Computed values

OsSi [Pm-3m, #221], (1 1 0) facet | r2SCAN | workfunction 5.1 eV
Hg4Zr4C3 [P-3m1, #164], (0001) facet | r2SCAN | workfunction 4.3 eV
CuAu [Pmma], (011) surface | r2SCAN | workfunction 4.9 eV
FeZr6Br12 [R-3], (21-31) surface | r²SCAN+rVV10 | workfunction 3.6 eV
GaPd2Mg [Fm-3m, #225], (3 3 1) facet | r2SCAN | workfunction 4.2 eV
CdPt2Ti [I4/mmm, #139], (1 1 4) facet | r2SCAN | workfunction 4.3 eV
ThLaB4C2 [Pbam, #55], (1 2 2) facet | r2SCAN | workfunction 2.6 eV
Bi4SnIn4 [I4/m, #87], (3 0 1) facet | r²SCAN+rVV10 | workfunction 4.1 eV